Simulation summary

Bi2STe2, 2D slab by DFT-PBE -> average nearest-neighbor distance 2.994 Å, thickness between the outermost atoms 7.301 Å, a 4.307 Å, average distance from the Bi site to its first coordination shell 3.039 Å
YVS6, 2D slab, +4.8% in-plane biaxial strain by DFT-PBEsol -> near-Fermi-level density of states (DOS, window half-width ≈ 0.2 eV) 0.391 states/eV per atom, spin polarization around the Fermi energy 65.97 %, highest spin moment of any atom 0.729 μB